PBE+D3(BJ) predicts that MgB2Br8 [P-3m1] has a lattice parameter along the a axis of 6.890 Å, a lattice constant c of 8.096 Å, a ρ of 3.418 g/cm³, an average nearest-neighbour interatomic distance of 2.078 Å, a shortest Br–neighbor distance in the first coordination shell of 1.954 Å and a first-shell Br bond distance (max.) of 2.056 Å.
PBE gives ZnSnPAs [I2_12_12_1] (-3% biaxial strain in the (001) plane) a volume of 23.9 Å³/atom.